| compound | symmetry | measured | functional | result |
|---|---|---|---|---|
| thortveitite-type cobalt(II) pyroarsenate | - | - | DFT (r2SCAN) | density ρ 4.85 g/cm³; formation energy with respect to competing phases 45 meV atom⁻¹; atomisation energy per atom 4.47 eV atom⁻¹ |
| Li2TiVO4 | Imma | - | r²SCAN+U | density ρ 4.04 g/cm³; formation energy with respect to competing phases 10 meV atom⁻¹ |
| A15 Mo3Si | Pm-3n | density 8.97 g/cm³ (A15, X-ray) | DFT (r2SCAN) | density ρ 9.00 g/cm³; formation energy with respect to competing phases -63 meV atom⁻¹; atomisation energy per atom 5.72 eV atom⁻¹; N(E_F) 0.44 per eV per atom |
| Pb5Bi2O8 | P1 | - | r²SCAN+rVV10 | density ρ 8.77 g/cm³; atomisation energy per atom 4.12 eV atom⁻¹ |
| Na2Mn2CuP2Cl | P4/nmm | - | r²SCAN+rVV10 | density ρ 3.67 g/cm³; formation energy with respect to competing phases 34 meV atom⁻¹; atomisation energy per atom 3.63 eV atom⁻¹; N(E_F) 0.04 per eV per atom |
| Ba2NiPoO6 | Fm-3m | - | r²SCAN+U | density ρ 7.51 g/cm³ |
| beryllium monoxide | P63mc | BeO (alpha, hexagonal, P63mc): density 3 g/cm³; BeO (hexagonal, P63mc): cohesive energy 6.07 eV per atom (atomization enthalpy at 298 K, thermochemical cycle) | DFT (r2SCAN) | density ρ 3.03 g/cm³; formation energy with respect to competing phases -2960 meV atom⁻¹; atomisation energy per atom 6.29 eV atom⁻¹ |
| TlAuF4 | P4/mbm | - | DFT (r2SCAN) | density ρ 7.18 g/cm³; formation energy with respect to competing phases 42 meV atom⁻¹; atomisation energy per atom 3.06 eV atom⁻¹ |